DFT results

* Si-O bond breaking by acid hydrolysis (H3O⁺, aqueous) in the Si(OSiH3)(OH)2-OSiH3 cluster model of SiO2, associative attack at 1 molar etchant, with 3 more water molecules included explicitly: ωB97M-V/SMD//B3LYP-D4 (remark: this method missed its lab check; probably too high, as the hydronium must stay beside the bond) gas-phase electronic part of the Gibbs energy barrier at 25 °C -17.6 kJ/mol, continuum solvation part of the Gibbs energy barrier at 25 °C 32.1 kJ/mol, zero-point part of the Gibbs energy barrier at 25 °C 8.4 kJ/mol, thermal enthalpy part of the Gibbs energy barrier at 25 °C -6.1 kJ/mol, entropic (-TΔS) part of the Gibbs energy barrier at 25 °C 70.0 kJ/mol
* the aqueous oxidation of the Si-Ge bond of SiF3-GeH3 (a cluster model of SiGe) by H2O2, 3 further explicit waters, etchant at 1 mol/L, multistep oxidation: ωB97M-V/SMD//B3LYP-D4 (remark: this method missed its lab check; ωB97M-V's barriers for Ge and SiGe are far above those from measured etch rates) gas-phase electronic part of the Gibbs energy barrier at 25 °C -12.1 kJ/mol, continuum solvation part of the Gibbs energy barrier at 25 °C 19.0 kJ/mol, zero-point part of the Gibbs energy barrier at 25 °C 0.5 kJ/mol, thermal enthalpy part of the Gibbs energy barrier at 25 °C -1.5 kJ/mol, entropic (-TΔS) part of the Gibbs energy barrier at 25 °C 56.2 kJ/mol
* hydrolysis of the Ge-H bond of Ge(SiH3)F2-H (SiGe cluster model) in water, +3 explicit H2O, pure H2O, associative: ωB97M-V/SMD//B3LYP-D4 (remark: this method missed its lab check; ωB97M-V's barriers for Ge and SiGe are far above those from measured etch rates) gas-phase electronic part of the Gibbs energy barrier at 25 °C 66.2 kJ/mol, continuum solvation part of the Gibbs energy barrier at 25 °C 14.9 kJ/mol, zero-point part of the Gibbs energy barrier at 25 °C -6.0 kJ/mol, thermal enthalpy part of the Gibbs energy barrier at 25 °C -0.4 kJ/mol, entropic (-TΔS) part of the Gibbs energy barrier at 25 °C 44.2 kJ/mol
* reaction of HF2⁻(aq) with the low-k SiOCH model cluster SiF3-CH3 that cleaves the Si–C bond, associative attack at 1 molar etchant, with 3 more water molecules included explicitly: ωB97M-V/SMD//B3LYP-D4 (remark: this method missed its lab check) gas-phase electronic part of the Gibbs energy barrier at 25 °C 65.9 kJ/mol, continuum solvation part of the Gibbs energy barrier at 25 °C -20.5 kJ/mol, zero-point part of the Gibbs energy barrier at 25 °C 5.2 kJ/mol, thermal enthalpy part of the Gibbs energy barrier at 25 °C -2.2 kJ/mol, entropic (-TΔS) part of the Gibbs energy barrier at 25 °C 58.8 kJ/mol
* the aqueous cleavage of the Si-N bond of Si(OH)-NH at a corner of the cage Si4(NH)6, whose other corners bear H (a cluster model of silicon nitride) by F⁻, 3 further explicit waters, etchant at 1 mol/L, associative path: ωB97M-V/SMD//B3LYP-D4 (remark: this method missed its lab check; ωB97M-V's Si-N barriers are far below those from measured etch rates) gas-phase electronic part of the Gibbs energy barrier at 25 °C -76.7 kJ/mol, continuum solvation part of the Gibbs energy barrier at 25 °C 54.9 kJ/mol, zero-point part of the Gibbs energy barrier at 25 °C 8.9 kJ/mol, thermal enthalpy part of the Gibbs energy barrier at 25 °C -6.4 kJ/mol, entropic (-TΔS) part of the Gibbs energy barrier at 25 °C 71.2 kJ/mol
* oxidative attack of aqueous HO2⁻ on the Si–Ge bond of the Si(GeH3)2(OH)–GeH3 cluster model of SiGe, microsolvated by 3 additional H2O, c(etchant) = 1 mol/L, oxidation in multiple steps: ωB97M-V/SMD//B3LYP-D4 (remark: this method missed its lab check; ωB97M-V's barriers for Ge and SiGe are far above those from measured etch rates) gas-phase electronic part of the Gibbs energy barrier at 25 °C 20.5 kJ/mol, continuum solvation part of the Gibbs energy barrier at 25 °C 10.4 kJ/mol, zero-point part of the Gibbs energy barrier at 25 °C 0.3 kJ/mol, thermal enthalpy part of the Gibbs energy barrier at 25 °C -2.6 kJ/mol, entropic (-TΔS) part of the Gibbs energy barrier at 25 °C 8.3 kJ/mol
* the aqueous cleavage of the Si-O bond of Si(OH)-O at a corner of the prism Si6O9, on the edge between its two triangles, whose other corners bear H (a cluster model of SiO2) by water, 3 further explicit waters, in pure water, associative path: ωB97M-V/SMD//B3LYP-D4 (remark: this method missed its lab check) gas-phase electronic part of the Gibbs energy barrier at 25 °C 63.6 kJ/mol, continuum solvation part of the Gibbs energy barrier at 25 °C -16.2 kJ/mol, zero-point part of the Gibbs energy barrier at 25 °C 0.5 kJ/mol, thermal enthalpy part of the Gibbs energy barrier at 25 °C -2.5 kJ/mol, entropic (-TΔS) part of the Gibbs energy barrier at 25 °C 50.9 kJ/mol
* Si–C bond-breaking reaction in NH3-assisted aqueous hydrolysis of a low-k organosilicate, modeled by the Si(OSiH3)3-CH3 cluster, associative attack at 1 molar etchant, with 3 more water molecules included explicitly: ωB97M-V/SMD//B3LYP-D4 (remark: this method missed its lab check) gas-phase electronic part of the Gibbs energy barrier at 25 °C 123.0 kJ/mol, continuum solvation part of the Gibbs energy barrier at 25 °C -21.7 kJ/mol, zero-point part of the Gibbs energy barrier at 25 °C 6.4 kJ/mol, thermal enthalpy part of the Gibbs energy barrier at 25 °C -4.7 kJ/mol, entropic (-TΔS) part of the Gibbs energy barrier at 25 °C 66.9 kJ/mol
* Ge-O bond cleavage in GeH3-OH by HCl in aqueous solution, 3 more waters included explicitly, 1 mol dm⁻³ etchant with its components already associated, proceeds associatively: ωB97M-V/SMD//B3LYP-D4 (remark: this method missed its lab check) gas-phase electronic part of the Gibbs energy barrier at 25 °C -10.9 kJ/mol, continuum solvation part of the Gibbs energy barrier at 25 °C -3.5 kJ/mol, zero-point part of the Gibbs energy barrier at 25 °C -1.6 kJ/mol, thermal enthalpy part of the Gibbs energy barrier at 25 °C 2.1 kJ/mol, entropic (-TΔS) part of the Gibbs energy barrier at 25 °C 40.3 kJ/mol
* SiGe cluster model Ge(SiH3)(OH)2-H undergoing Ge-H oxidation by H2O2 in water, one-step oxidation, [etchant] = 1 M, 3 extra explicit H2O: ωB97M-V/SMD//B3LYP-D4 (remark: this method missed its lab check; B3LYP-D4 and ωB97M-V disagree, so the saddle may be misplaced; probably too high, as this functional overestimates saddles with a long O-O bond; ωB97M-V's barriers for Ge and SiGe are far above those from measured etch rates) gas-phase electronic part of the Gibbs energy barrier at 25 °C 50.0 kJ/mol, continuum solvation part of the Gibbs energy barrier at 25 °C 62.6 kJ/mol, zero-point part of the Gibbs energy barrier at 25 °C -3.1 kJ/mol, thermal enthalpy part of the Gibbs energy barrier at 25 °C -1.0 kJ/mol, entropic (-TΔS) part of the Gibbs energy barrier at 25 °C 53.7 kJ/mol
* the aqueous cleavage of the Si-O bond of SiF3-OSi(CH3)3 (a cluster model of a silylated oxide or low-k film) by F⁻, 3 further explicit waters, etchant at 1 mol/L, associative path: ωB97M-V/SMD//B3LYP-D4 (remark: this method missed its lab check) gas-phase electronic part of the Gibbs energy barrier at 25 °C 107.2 kJ/mol, continuum solvation part of the Gibbs energy barrier at 25 °C -62.6 kJ/mol, zero-point part of the Gibbs energy barrier at 25 °C -8.0 kJ/mol, thermal enthalpy part of the Gibbs energy barrier at 25 °C -8.8 kJ/mol, entropic (-TΔS) part of the Gibbs energy barrier at 25 °C 19.6 kJ/mol
* Si–O bond cleavage in Si(OH)2F-OSiH3 (SiO2 cluster model) by HF with HCl in aqueous solution, 3 more waters included explicitly, 1 mol dm⁻³ etchant with its components already associated, proceeds associatively: ωB97M-V/SMD//B3LYP-D4 (remark: this method missed its lab check) gas-phase electronic part of the Gibbs energy barrier at 25 °C -56.7 kJ/mol, continuum solvation part of the Gibbs energy barrier at 25 °C 28.4 kJ/mol, zero-point part of the Gibbs energy barrier at 25 °C 16.2 kJ/mol, thermal enthalpy part of the Gibbs energy barrier at 25 °C -2.6 kJ/mol, entropic (-TΔS) part of the Gibbs energy barrier at 25 °C 59.2 kJ/mol
* rupture of the Si–N linkage upon HF2⁻ attack on Si(OH)2F–NHSiH3 (a molecular model of silicon nitride) in aqueous media, associative attack at 1 molar etchant, with 3 more water molecules included explicitly: ωB97M-V/SMD//B3LYP-D4 (remark: this method missed its lab check; ωB97M-V's Si-N barriers are far below those from measured etch rates) gas-phase electronic part of the Gibbs energy barrier at 25 °C -113.8 kJ/mol, continuum solvation part of the Gibbs energy barrier at 25 °C 81.0 kJ/mol, zero-point part of the Gibbs energy barrier at 25 °C 10.6 kJ/mol, thermal enthalpy part of the Gibbs energy barrier at 25 °C -4.2 kJ/mol, entropic (-TΔS) part of the Gibbs energy barrier at 25 °C 62.3 kJ/mol
* GeH2(GeH3)-GeH3 + HCl reaction in water (Ge-Ge cleavage, Ge cluster model), direct mechanism with no adduct intermediate, 3 additional explicit waters, preformed etchant complex at 1 mol/L: ωB97M-V/SMD//B3LYP-D4 (remark: this method missed its lab check; ωB97M-V's barriers for Ge and SiGe are far above those from measured etch rates) gas-phase electronic part of the Gibbs energy barrier at 25 °C 78.0 kJ/mol, continuum solvation part of the Gibbs energy barrier at 25 °C 29.4 kJ/mol, zero-point part of the Gibbs energy barrier at 25 °C -11.3 kJ/mol, thermal enthalpy part of the Gibbs energy barrier at 25 °C 6.1 kJ/mol, entropic (-TΔS) part of the Gibbs energy barrier at 25 °C 39.4 kJ/mol
* wet-etch step in which aqueous F⁻ breaks the Ge-Si bond of the SiGe cluster model GeH(SiH3)F-SiH3, associative attack at 1 molar etchant, with 3 more water molecules included explicitly: ωB97M-V/SMD//B3LYP-D4 (remark: this method missed its lab check; ωB97M-V's barriers for Ge and SiGe are far above those from measured etch rates) gas-phase electronic part of the Gibbs energy barrier at 25 °C 10.8 kJ/mol, continuum solvation part of the Gibbs energy barrier at 25 °C 76.5 kJ/mol, zero-point part of the Gibbs energy barrier at 25 °C -3.3 kJ/mol, thermal enthalpy part of the Gibbs energy barrier at 25 °C -2.6 kJ/mol, entropic (-TΔS) part of the Gibbs energy barrier at 25 °C 61.8 kJ/mol
* Si-Si bond cleavage in Si(SiH3)3-SiH3 (a cluster model of silicon) by OH⁻ in aqueous solution, reactants plus 3 explicit H2O, etchant conc. 1 M, direct non-adduct route: ωB97M-V/SMD//B3LYP-D4 (remark: this method missed its lab check) gas-phase electronic part of the Gibbs energy barrier at 25 °C -75.0 kJ/mol, continuum solvation part of the Gibbs energy barrier at 25 °C 74.2 kJ/mol, zero-point part of the Gibbs energy barrier at 25 °C 9.5 kJ/mol, thermal enthalpy part of the Gibbs energy barrier at 25 °C -1.8 kJ/mol, entropic (-TΔS) part of the Gibbs energy barrier at 25 °C 58.4 kJ/mol
* OH⁻-mediated Ga–P bond scission in the GaP model cluster Ga(OH)2(H2O)-PH2 in water, microsolvated by 6 additional H2O, c(etchant) = 1 mol/L, bond hydrolysis: ωB97M-V/SMD//B3LYP-D4 (remark: this method missed its lab check; the metal has fewer neighbors than in many solids, so may react far more easily than its film; the metal may hold too few waters; ωB97M-V's barriers on metals are below measured ones) gas-phase electronic part of the Gibbs energy barrier at 25 °C 112.7 kJ/mol, continuum solvation part of the Gibbs energy barrier at 25 °C -13.4 kJ/mol, zero-point part of the Gibbs energy barrier at 25 °C -11.0 kJ/mol, thermal enthalpy part of the Gibbs energy barrier at 25 °C 2.2 kJ/mol, entropic (-TΔS) part of the Gibbs energy barrier at 25 °C -6.8 kJ/mol
* OH⁻-mediated In–P bond scission in the InP model cluster InCl2(H2O)-PH2 in water, microsolvated by 3 additional H2O, c(etchant) = 1 mol/L, bond hydrolysis: ωB97M-V/SMD//B3LYP-D4 (remark: this method missed its lab check; the metal has fewer neighbors than in many solids, so may react far more easily than its film; the metal may hold too few waters; ωB97M-V's barriers on metals are below measured ones) gas-phase electronic part of the Gibbs energy barrier at 25 °C 163.1 kJ/mol, continuum solvation part of the Gibbs energy barrier at 25 °C -53.7 kJ/mol, zero-point part of the Gibbs energy barrier at 25 °C -12.2 kJ/mol, thermal enthalpy part of the Gibbs energy barrier at 25 °C -3.7 kJ/mol, entropic (-TΔS) part of the Gibbs energy barrier at 25 °C 8.2 kJ/mol
* H2PO4⁻-promoted Si–O bond hydrolysis of the SiO2 cluster model Si(OH)3-OSi(OH)3 in water, associative attack at 1 molar etchant, with 3 more water molecules included explicitly: ωB97M-V/SMD//B3LYP-D4 (remark: this method missed its lab check) gas-phase electronic part of the Gibbs energy barrier at 25 °C 98.8 kJ/mol, continuum solvation part of the Gibbs energy barrier at 25 °C -30.1 kJ/mol, zero-point part of the Gibbs energy barrier at 25 °C -6.1 kJ/mol, thermal enthalpy part of the Gibbs energy barrier at 25 °C -3.2 kJ/mol, entropic (-TΔS) part of the Gibbs energy barrier at 25 °C 7.4 kJ/mol
* aqueous oxidation of the Ge-H bond of GeH(GeH3)2-H (a cluster model of germanium) by H2O2 with H3O⁺, microsolvated by 3 additional waters, 1 M etchant with its components preassociated, oxidation in a single step: ωB97M-V/SMD//B3LYP-D4 (remark: this method missed its lab check; ωB97M-V's barriers for Ge and SiGe are far above those from measured etch rates) gas-phase electronic part of the Gibbs energy barrier at 25 °C 26.0 kJ/mol, continuum solvation part of the Gibbs energy barrier at 25 °C 53.5 kJ/mol, zero-point part of the Gibbs energy barrier at 25 °C -5.0 kJ/mol, thermal enthalpy part of the Gibbs energy barrier at 25 °C 2.2 kJ/mol, entropic (-TΔS) part of the Gibbs energy barrier at 25 °C 47.1 kJ/mol
* acidic Zr–N hydrolysis of Zr(OH)3-NHZr(OH)3 (oxidized Zr nitride surface cluster) with H3O⁺(aq), microsolvated by 3 additional H2O, c(etchant) = 1 mol/L, bond hydrolysis: ωB97M-V/SMD//B3LYP-D4 (remark: this method missed its lab check; rough, as its top isn't a saddle; the metal has fewer neighbors than in many solids, so may react far more easily than its film; the metal may hold too few waters; ωB97M-V's barriers on metals are below measured ones; forms with a further bridge, which can be much lower, were left out) gas-phase electronic part of the Gibbs energy barrier at 25 °C 68.8 kJ/mol, continuum solvation part of the Gibbs energy barrier at 25 °C -3.3 kJ/mol, zero-point part of the Gibbs energy barrier at 25 °C -10.5 kJ/mol, thermal enthalpy part of the Gibbs energy barrier at 25 °C 0.3 kJ/mol, entropic (-TΔS) part of the Gibbs energy barrier at 25 °C -0.8 kJ/mol
* the aqueous oxidation of the Si-C bond of Si(OH)3-CH2SiH3 (a cluster model of SiC or SiCO) by H2O2, 3 further explicit waters, etchant at 1 mol/L, multistep oxidation: ωB97M-V/SMD//B3LYP-D4 (remark: this method missed its lab check) gas-phase electronic part of the Gibbs energy barrier at 25 °C 68.0 kJ/mol, continuum solvation part of the Gibbs energy barrier at 25 °C 38.9 kJ/mol, zero-point part of the Gibbs energy barrier at 25 °C 2.4 kJ/mol, thermal enthalpy part of the Gibbs energy barrier at 25 °C -2.2 kJ/mol, entropic (-TΔS) part of the Gibbs energy barrier at 25 °C 57.2 kJ/mol
* the aqueous cleavage of the Si-O bond of Si(OH)2-O in the ring Si(OH)2O(SiH2O)2 (a cluster model of strained SiO2) by HF, 3 further explicit waters, etchant at 1 mol/L, associative path: ωB97M-V/SMD//B3LYP-D4 (remark: this method missed its lab check) gas-phase electronic part of the Gibbs energy barrier at 25 °C 3.3 kJ/mol, continuum solvation part of the Gibbs energy barrier at 25 °C -13.8 kJ/mol, zero-point part of the Gibbs energy barrier at 25 °C 8.7 kJ/mol, thermal enthalpy part of the Gibbs energy barrier at 25 °C -2.3 kJ/mol, entropic (-TΔS) part of the Gibbs energy barrier at 25 °C 56.5 kJ/mol
* Si–N bond cleavage in the silicon oxynitride cluster model Si(OSiH3)3-NHSiH3 by OH⁻ in aqueous solution, associative attack at 1 molar etchant, with 3 more water molecules included explicitly: ωB97M-V/SMD//B3LYP-D4 (remark: this method missed its lab check; ωB97M-V's Si-N barriers are far below those from measured etch rates) gas-phase electronic part of the Gibbs energy barrier at 25 °C -122.3 kJ/mol, continuum solvation part of the Gibbs energy barrier at 25 °C 80.9 kJ/mol, zero-point part of the Gibbs energy barrier at 25 °C 16.2 kJ/mol, thermal enthalpy part of the Gibbs energy barrier at 25 °C -5.8 kJ/mol, entropic (-TΔS) part of the Gibbs energy barrier at 25 °C 71.0 kJ/mol